{"compound": "otherwise clean silicon(001)-2×1, strained by +1.5% in-plane", "system": "reaction BH2* → BH* + H* (decomposition of an adsorbed fragment; the group's H moves to a surface Si atom that is three or more bonds from its site, and its B atom bonds to a surface Si atom that is two bonds from its site) at the two atoms of one dimer (Si-BH2 and Si-H), in-plane supercell area 2.44 nm²", "method": "r2SCAN+rVV10", "remark": "this method missed its lab check on barriers; a bare dimer is flat rather than buckled in some state; a spin crossing wasn't calculated; on this stretched face a flat dimer may be lower; other bonds change too; the surface rearranged as it relaxed", "activation barrier [eV]": 1.85, "barrier for the reverse reaction [eV]": 2.60}
{"compound": "gaseous HfEt(NMe2)", "system": "name: (dimethylamido)(ethyl)hafnium", "method": "PBE0-D3(BJ)//ωB97X-D3(BJ)", "remark": "not checked against measurements; more diffuse functions might bind the anion more", "vertical photodetachment energy of the anion [eV]": 0.29}
{"compound": "Ru(0001)-supported Mo6 cluster", "system": "most favorable adsorption geometry found, cluster unreacted with the surface", "method": "RPBE", "remark": "the same calculation in r2SCAN+rVV10 missed its lab check", "energy per atom to break the cluster up completely into isolated adatoms on the surface [eV]": 0.09, "energy to remove one atom from the cluster as an isolated adatom [eV]": 0.20, "per-atom energy with the bulk metal as zero [eV]": 0.77, "energy released per atom on forming the adsorbed cluster from free gas-phase atoms (positive if exothermic) [eV]": 4.88, "E_4 + E_2 − EN (adsorbed clusters, N the total number of atoms) [eV]": 0.68, "E_3 + E_3 − EN (adsorbed clusters, N the total number of atoms) [eV]": 0.51}
{"compound": "(010)-oriented 180° domain boundary in polar orthorhombic ZrO2, space group Pca2_1", "system": "Pbca-like wall (tetragonal pattern reversed, polar layers in register), +1% biaxial strain across the polar axis", "method": "PBEsol", "remark": "not checked against measurements", "σDW [mJ/m²]": 1.9, "areal energy barrier for the whole domain wall to move by one step, oxygen not leaving its cation tetrahedron [mJ/m²]": 495.0, "polarisation change across the wall, with oxygen remaining in its cation tetrahedron [μC/cm²]": 101.5}
{"compound": "Mo", "space_group": "Im-3m", "system": "P migration by the interstitial mechanism, at the highest saddle for diffusion in three dimensions, P next to 6 Mo", "method": "r2SCAN", "minimum P-Mo distance [Å]": 2.18, "distance from P to the nearest ideal Mo lattice site [Å]": 1.70, "P hop length [Å]": 0.78}
{"compound": "Ta at the Σ5 (210)[001] symmetric tilt grain boundary of Rh (fcc)", "system": "solute coverage of 1.24 nm⁻²", "method": "RPBE", "remark": "the same calculation in r2SCAN missed its lab check", "solute segregation energy from its most stable site in bulk Rh to the most favourable segregation site (negative for exothermic segregation) [eV]": -0.09}
{"compound": "gas-phase reaction [Ca(acac)2]2 → 2 Ca(acac)2", "system": "acac: acetylacetonato", "method": "ωB97M(2)//PBE0-D3(BJ)", "remark": "not checked against measurements", "ΔH_diss(298 K) [kJ mol⁻¹]": 177.2}
{"compound": "non-crystalline In–Ga–Zn oxide with [In]:[Ga]:[Zn] = 4:2:3", "system": "Ga atom (neighbours O at 1.82, 1.89, 1.94 and 2.19 Å; H at 1.68 Å; nearest metal Zn at 3.03 Å; 1.68 Å from the defect) at an O vacancy holding one H (charge -1; as H on metal; the missing O was bonded to 2 In and 1 Ga; nearest metals Ga at 1.7 Å, In at 2.1 Å, Zn at 2.7 Å, In at 3.4 Å and Zn at 3.5 Å)", "method": "r2SCAN ΔSCF", "remark": "not checked against measurements; a learned potential made the glass; it may ionize in a larger cell; metals trap two of the electrons, and in HSE06 such forms are almost never as stable as charge +1; includes a lasting rearrangement of the glass; without the cell's charged background, about 0.2 eV higher per unit of positive charge", "Ga 2p binding energy relative to the average for gallium in the defect-free film [eV]": 0.09}
{"compound": "Al2O3 (amorphous, 7.2 surface OH per nm²)", "system": "F atom (bonded to Al of the surface; accepting an H bond from O; one of 2 alike) of reacted ClF3 (split into ClFO (with O from the slab, with no bond to the surface) and 2 × F (on Al)), at a coverage of 0.90/nm²", "method": "PBEsol ΔSCF on r2SCAN+rVV10 geometries", "remark": "not checked against measurements; one small patch, and a learned potential made the glass; the surface is metastable, as it has a lower form; other products may be lower", "ΔBE(F 1s) relative to the site-averaged value for F bonded to Cl in gas-phase ClF3 [eV]": -4.21}
{"compound": "InGaZnO4 (amorphous, low density, 5.24 g/cm³)", "system": "O atom (bonded to 1 In and 2 Ga; 3.73 Å from the defect) at an O vacancy (charge 0; the missing O was bonded to 1 In, 1 Ga and 2 Zn; nearest metals Ga at 1.5 Å, In at 1.9 Å, Zn at 2.4 Å, Zn at 2.5 Å and Zn at 3.6 Å)", "method": "r2SCAN", "remark": "not checked against measurements; a learned potential made the glass; with the core hole its sign may differ", "initial-state contribution to the O 1s binding energy shift from the average over O atoms in the defect-free film [eV]": 0.07, "O 1s binding energy shift without final-state effects, relative to the same atom in the absence of the defect [eV]": -0.01}
{"compound": "gas-phase reaction LaCl2(NCO) → LaCl2 + NCO", "method": "a collision-limit estimate on ωB97M-V//PBE0-D3(BJ)", "remark": "not checked against measurements", "log₁₀ of the upper-bound high-pressure-limit rate coefficient in s⁻¹ at 200 °C": -39.2, "log₁₀ of the upper-bound high-pressure-limit rate coefficient in s⁻¹ at 300 °C": -29.2, "log₁₀ of the upper-bound high-pressure-limit rate coefficient in s⁻¹ at 400 °C": -22.2}
{"compound": "gas-phase reaction GaH2(CF3) → GaH(CF3) + H", "method": "r2SCAN-D4//PBE0-D3(BJ)", "remark": "not checked against measurements", "DH_298 (bond dissociation enthalpy) [kJ mol⁻¹]": 326.2}
{"compound": "S on the Al site at the coincidence interface between RuAl(110) and N-terminated TiN(111)", "system": "lowest-energy site, one solute atom per 1.64 nm², 13:21 surface unit cell match, twist angle 11.3°, TiN strain 1.7% and -1.2%", "method": "r2SCAN", "remark": "an idealized interface, with no sites tried inside the TiN", "d_min(S-Ru) at the S solute [Å]": 2.22, "d_min(S-Al) at the S solute [Å]": 2.66, "d_min(S-N) at the S solute [Å]": 2.70, "Bader charge of the S solute [e]": -0.53, "m_Hirshfeld of the S solute [μ_B]": 0.00, "V_Vor(S solute) [Å³]": 12.1}
{"compound": "α-cristobalite SiO2(101) with 4.9 single silanols per nm²", "system": "reaction O-H* + Ru(EtCp)2 → O-Ru(EtCp)* + EtCpH (Ru(EtCp)2 = bis(ethylcyclopentadienyl)ruthenium) at a full inhibitor layer of (dimethylamino)trimethylsilane (bound by SiMe3(NMe2) + H* → SiC3H9* + C2H7N; 2.5 per nm²), less one molecule per cell,, 1.63 nm² cell, gas at 10 Pa", "method": "transition-state theory on rev-vdW-DF2//r2SCAN+rVV10", "remark": "not checked against measurements; from a constrained structure, not a true saddle; with estimated vibrations", "Arrhenius activation energy of the reaction from the adsorbed state at 250 °C [eV]": 2.41, "log10[k(250 °C)/s⁻¹] for the adsorbed precursor state reacting": -12.1, "log10 kr (reverse reaction, kr in s⁻¹) at 250 °C": 4.6, "log10 of the probability of reaction per gas-surface collision at 250 °C": -24.3}
{"compound": "gaseous NiCl(NCMe)", "system": "name: (acetonitrile)chloronickel", "method": "ωB97M-V//ωB97X-D3(BJ)", "remark": "not checked against measurements", "adiabatic ionization energy [eV]": 7.72}
{"compound": "first transition state in the aqueous cleavage of the Si-N bond of Si(OH)3-NH2 (a cluster model of silicon nitride) by acid hydrolysis with H3O⁺", "system": "4 further explicit waters, etchant at 1 mol/L, associative path; at this point: Si-O forms", "method": "B3LYP-D4/C-PCM", "internuclear distance of the scissile Si–N bond to the leaving group [Å]": 1.863, "imaginary-mode frequency νi (magnitude) [1/cm]": 60, "interatomic distance r(Si-O) for the developing bond [Å]": 2.433, "bond angle between the attacking and departing groups [°]": 173}